ordered Sc<sub>0.875</sub>Al<sub>0.125</sub>N (space group No. 12), +1.2% axial strain in the [100] direction by PBEsol → longest distance from Sc to its first shell of neighbours 2.301 Å, mean transverse strain -0.257 %
ScTaO4 (space group Pc), -1% biaxial strain in the (010) plane by r2SCAN → longest distance from Sc to its first shell of neighbours 2.239 Å, strain normal to the (010) plane 0.716 %
Na3ScF6 (space group P21/c), +2% biaxial strain in the (001) plane by PBEsol → longest distance from Sc to its first shell of neighbours 2.031 Å, strain normal to the (001) plane -1.424 %
ScAlO<sub>3</sub> (scandium aluminate) (space group No. 12), (001)-plane biaxial strain: -0.8% by PBEsol → longest distance from Sc to its first shell of neighbours 2.162 Å, strain normal to the (001) plane 0.503 %
yttrium scandium nitride (Y<sub>2</sub>Sc<sub>5</sub>N<sub>7</sub>) (space group No. 71) by PBEsol → longest distance from Sc to its first shell of neighbours 2.325 Å
Sc5InN6 (space group Cmmm), -3% biaxial strain in the (001) plane by PBEsol → longest distance from Sc to its first shell of neighbours 2.293 Å, strain normal to the (001) plane 1.951 %
scandium cobalt carbide (Sc<sub>3</sub>CoC<sub>4</sub>) (space group No. 71), -3% axial strain in the [100] direction by r2SCAN → longest distance from Sc to its first shell of neighbours 2.371 Å, mean transverse strain 0.760 %
ScIn3N4 (space group Cm), +1.6% biaxial strain in the (001) plane by PBEsol → longest distance from Sc to its first shell of neighbours 2.114 Å, strain normal to the (001) plane -1.651 %
gallium scandium nitride (GaSc<sub>5</sub>N<sub>6</sub>) (space group No. 38), (001)-plane biaxial strain: -0.5% by r2SCAN → longest distance from Sc to its first shell of neighbours 2.237 Å, strain normal to the (001) plane 0.546 %
yttrium scandium aluminum nitride (YSc<sub>3</sub>Al<sub>2</sub>N<sub>6</sub>) (space group No. 8), -1.5% axial strain in the [001] direction by PBE → longest distance from Sc to its first shell of neighbours 2.403 Å, mean transverse strain 0.254 %
ScHO<sub>2</sub> (space group No. 36), at 4 GPa by r²SCAN+D3(BJ) → longest distance from Sc to its first shell of neighbours 2.146 Å, change in volume -4.321 %
Sc<sub>2</sub>O<sub>3</sub> (scandium(III) oxide) (space group No. 12), -3.6% axial strain in the [001] direction by r2SCAN → longest distance from Sc to its first shell of neighbours 2.376 Å, mean transverse strain 0.796 %
Sc5AlN6 (space group C2/m), +0.8% biaxial strain in the (001) plane by PBE → longest distance from Sc to its first shell of neighbours 2.285 Å, strain normal to the (001) plane -0.524 %
ordered Sc<sub>0.125</sub>Ga<sub>0.5</sub>Al<sub>0.375</sub>N (space group No. 6), -3% axial strain in the [100] direction by r2SCAN → longest distance from Sc to its first shell of neighbours 2.116 Å, mean transverse strain 0.812 %
ordered Sc<sub>0.5</sub>Ga<sub>0.25</sub>Al<sub>0.25</sub>N (space group No. 44), +1.5% axial strain in the [010] direction by PBEsol → longest distance from Sc to its first shell of neighbours 2.275 Å, mean transverse strain -0.369 %
yttrium scandium aluminum nitride (YSc<sub>2</sub>AlN<sub>4</sub>) (space group No. 8), (001)-plane biaxial strain: +1% by PBEsol → longest distance from Sc to its first shell of neighbours 2.359 Å, strain normal to the (001) plane -1.267 %
ordered Sc<sub>0.75</sub>In<sub>0.25</sub>N (space group No. 12), at 6 GPa by PBE → longest distance from Sc to its first shell of neighbours 2.272 Å, change in volume -2.947 %
YScGa4N6 (space group Cm), -1.6% biaxial strain in the (100) plane by r2SCAN → longest distance from Sc to its first shell of neighbours 2.148 Å, strain normal to the (100) plane 1.596 %
strontium scandium hafnium oxide (SrSc<sub>2</sub>HfO<sub>6</sub>) (space group No. 44), at 4 GPa by PBEsol → longest distance from Sc to its first shell of neighbours 2.240 Å, change in volume -2.598 %
yttrium scandium aluminum nitride (Y<sub>3</sub>Sc<sub>2</sub>AlN<sub>6</sub>) (space group No. 8), (100)-plane biaxial strain: +0.8% by r2SCAN → longest distance from Sc to its first shell of neighbours 2.398 Å, strain normal to the (100) plane -0.645 %
thortveitite (scandium disilicate), (001)-plane biaxial strain: -2% by PBEsol → longest distance from Sc to its first shell of neighbours 2.146 Å, strain normal to the (001) plane 2.060 %
ScGa3O6 (space group Cm), +0.8% biaxial strain in the (001) plane by PBEsol → longest distance from Sc to its first shell of neighbours 2.352 Å, strain normal to the (001) plane -0.670 %
GeSc2SeTe3 (space group Imm2) by PBEsol → longest distance from Sc to its first shell of neighbours 2.949 Å
barium scandium indium silicide (BaScInSi<sub>2</sub>) (space group No. 65), (001)-plane biaxial strain: -2.4% by PBE → longest distance from Sc to its first shell of neighbours 2.898 Å, strain normal to the (001) plane 3.186 %